First-principles data

| formula | case | functional | remark | optical charge transition level from -2 to -3 with respect to the VBM of single-layer MoS₂, positive upward [eV] | E_rel (q: -2 → -3, after the vertical transition) [eV] | optical charge transition level from -3 to -2 with respect to the VBM of single-layer MoS₂, positive upward [eV] | E_rel (q: -3 → -2, after the vertical transition) [eV] | 1D configuration coordinate offset ΔQ, charge states -2/-3 [amu^½ Å] |
|---|---|---|---|---|---|---|---|---|
| V_Mo in the near-interface region of amorphous SiO₂ on a MoS₂ monolayer | 3.1 Å into monolayer MoS₂ from interface 1, site bonded to 6 S | HSE06+D3(BJ) | one site in one model; one charge is only metastable; includes a wider rearrangement of the stack; the carrier is trapped on other atoms nearby; not converged with the cell's size; a broken-symmetry spin state; this method missed its lab check | 2.80 | 0.35 | 2.45 | 0.00 | 3.0 |